Computed values

At the DFT-r2SCAN level, tetragonal Ti2VIr2CuAl2 (space group P-4m2) shows a Drude plasma energy ħΩ_p of 2.43 eV, a Fermi-surface rms average of vF of 3.80 ×10⁵ m/s, an electrical resistivity times electron MFP of 35.6 ×10⁻¹⁶ Ω m², a lowest Drude plasma frequency of 2.42 eV, a Drude plasma energy (maximum over directions) of 2.44 eV and a figure of merit ρλ along the optimal transport axis of 34.1 ×10⁻¹⁶ Ω m². At the DFT-r2SCAN level, Y2CF (space group P2/m) shows a Drude plasma energy ħΩ_p of 0.69 eV, a Fermi-surface rms average of vF of 1.83 ×10⁵ m/s, an electrical resistivity times electron MFP of 202 ×10⁻¹⁶ Ω m², a lowest Drude plasma frequency of 0.55 eV, a Drude plasma energy (maximum over directions) of 0.76 eV and a figure of merit ρλ along the optimal transport axis of 174 ×10⁻¹⁶ Ω m². According to DFT-r2SCAN, Nb12MoAl3 (space group Pmmm) has a Drude plasma energy ħΩ_p of 2.90 eV, a Fermi-surface rms average of vF of 2.44 ×10⁵ m/s, an electrical resistivity times electron MFP of 15.5 ×10⁻¹⁶ Ω m², a lowest Drude plasma frequency of 2.66 eV, a Drude plasma energy (maximum over directions) of 3.06 eV and a figure of merit ρλ along the optimal transport axis of 14.0 ×10⁻¹⁶ Ω m². According to DFT-r2SCAN, rhombohedral BaCu2Ag (space group R-3m) has a Drude plasma energy ħΩ_p of 4.34 eV, a Fermi-surface rms average of vF of 6.36 ×10⁵ m/s, an electrical resistivity times electron MFP of 18.4 ×10⁻¹⁶ Ω m², a lowest Drude plasma frequency of 2.76 eV, a Drude plasma energy (maximum over directions) of 4.95 eV and a figure of merit ρλ along the optimal transport axis of 15.2 ×10⁻¹⁶ Ω m².